Relaxed structures from a DFT study of Hg on In's site in In2O3 (Ia-3); on the In site with 6 O at a mean 2.19 Å

They can include metastable forms, forms that only their symmetry keeps from distorting, and reference structures, such as a clean host or a free molecule. Many lattices were held, and may come from another functional. Learned potentials proposed many of the starting structures, and made any amorphous part.

A supercell with the defect (1 Hg, 63 In and 96 O atoms, net moment 1 μB), relaxed in HSE06:
160
Lattice="0 -10.157 -10.157 0 -10.157 10.157 -10.157 0 10.157" pbc="T T T"
In -2.195 -10.16 -7.619
In -0.007 -7.615 -7.271
O -0.971 -11.58 -6.425
O -1.422 -8.813 -6.049
In -2.54 -12.351 -5.08
In -0.007 -10.159 -5.079
O -1.421 -13.894 -4.114
O -3.655 -8.816 -4.124
O -4.112 -11.583 -3.746
O -1.345 -11.129 -3.661
O -0.972 -6.5 -3.723
In 0 -12.696 -2.887
In -2.192 -15.236 -2.539
In -2.887 -10.157 -2.546
In -2.2 -5.085 -2.532
In -5.076 -12.695 -2.192
In -0.012 -7.62 -2.182
O -3.739 -14.279 -1.424
O -0.973 -13.816 -1.352
O -6.419 -11.122 -1.412
O -1.339 -9.195 -1.427
O -4.115 -8.74 -1.37
O -0.972 -3.663 -1.341
O -1.426 -16.582 -0.973
O -3.65 -11.522 -0.998
O -1.447 -6.429 -0.947
In -0.011 -15.235 -0.001
In -2.537 -13.044 -0.005
In -7.617 -12.35 0.001
In -10.153 -10.152 0.003
In -5.057 -10.167 -0.002
In -2.547 -7.998 0.008
In -0.007 -5.087 0.006
In -2.539 -2.885 0
O -3.658 -16.579 0.969
O -1.391 -11.522 0.957
O -6.482 -8.798 1.001
O -3.672 -6.437 1.001
O -1.418 -1.347 0.967
O -0.975 -18.899 1.346
O -4.112 -13.807 1.339
O -6.058 -11.573 1.348
O -3.627 -9.332 1.306
O -0.932 -8.737 1.349
O -6.529 -5.904 1.306
O -4.097 -3.662 1.348
O -1.356 -14.273 1.42
O -8.816 -11.123 1.424
O -1.341 -4.112 1.424
In 0 -12.696 2.185
In 0 -2.539 2.192
Hg -5.078 -7.617 2.296
In -2.888 -15.235 2.538
In -7.284 -10.17 2.545
In -2.171 -10.176 2.533
In -2.873 -5.065 2.547
In -5.073 -12.689 2.882
In -5.085 -2.547 2.882
O -6.422 -14.255 3.649
O -3.735 -0.98 3.649
O -4.111 -16.654 3.73
O -1.35 -16.202 3.667
O -9.187 -13.812 3.733
O -0.964 -11.583 3.736
O -3.733 -11.124 3.672
O -8.812 -9.183 3.664
O -1.345 -6.053 3.663
O -6.424 -4.112 3.672
O -6.079 -8.762 3.785
O -4.078 -6.473 3.785
O -3.655 -13.889 4.105
O -6.499 -11.493 4.115
O -1.413 -8.821 4.114
O -8.743 -6.415 4.113
O -3.659 -3.742 4.115
In -2.541 -17.427 5.078
In -10.154 -15.234 5.078
In -5.079 -15.231 5.068
In -0.005 -15.234 5.083
In -7.618 -13.042 5.078
In -2.533 -12.354 5.079
In -5.068 -10.181 5.109
In -7.649 -7.945 5.105
In -2.507 -7.292 5.106
In -5.088 -5.054 5.109
In -7.622 -2.882 5.08
O -6.5 -16.576 6.032
O -8.735 -11.498 6.043
O -1.423 -13.892 6.055
O -3.654 -8.819 6.057
O -6.502 -6.418 6.056
O -6.044 -13.81 6.41
O -4.097 -11.587 6.435
O -9.197 -8.736 6.429
O -0.959 -6.5 6.428
O -6.058 -3.649 6.435
O -6.423 -19.348 6.493
O -3.734 -16.201 6.492
O -8.812 -14.264 6.495
O -1.34 -11.127 6.503
O -6.425 -9.184 6.497
O -3.731 -6.052 6.498
O -8.816 -4.108 6.503
In -5.078 -17.774 7.26
In 0 -12.696 7.279
In -5.078 -7.618 7.275
In -7.27 -15.235 7.609
In -7.966 -10.157 7.618
In -2.875 -10.161 7.629
In -7.281 -5.076 7.628
In -10.144 -17.771 7.975
In -5.082 -12.696 7.965
O -8.818 -16.197 8.73
O -3.738 -14.27 8.745
O -6.418 -11.113 8.732
O -1.333 -9.186 8.737
O -8.825 -6.049 8.738
O -6.042 -16.652 8.786
O -9.184 -11.576 8.806
O -4.103 -8.734 8.814
O -6.054 -6.501 8.813
O -9.185 -1.416 8.816
O -8.712 -18.964 9.21
O -6.507 -13.87 9.159
O -3.655 -11.501 9.191
O -8.732 -8.81 9.185
O -6.503 -3.734 9.191
In -7.61 -17.394 10.164
In -5.098 -15.227 10.155
In -7.619 -12.348 10.153
In -10.15 -10.158 10.156
In -5.078 -10.156 10.158
In -2.538 -7.962 10.159
In -7.62 -7.273 10.16
In -5.079 -5.079 10.158
O -8.765 -13.871 11.114
O -6.498 -8.812 11.126
O -8.739 -3.731 11.124
O -9.224 -16.655 11.506
O -6.044 -11.585 11.496
O -9.182 -6.493 11.504
O -8.801 -11.119 11.577
O -3.735 -9.188 11.578
O -6.422 -6.047 11.578
In -5.078 -7.618 12.349
In -7.986 -15.215 12.689
In -7.269 -10.157 12.695
In -7.961 -5.074 12.694
In -10.148 -7.622 13.043
O -8.806 -9.19 13.825
O -9.192 -13.809 13.893
O -6.046 -8.738 13.887
O -6.503 -11.503 14.262
O -8.736 -6.422 14.265
In -10.147 -10.161 15.242
In -5.078 -10.16 15.23
In -7.616 -7.965 15.235
O -8.732 -11.501 16.213
O -9.184 -8.736 16.591
In -7.957 -10.152 17.781
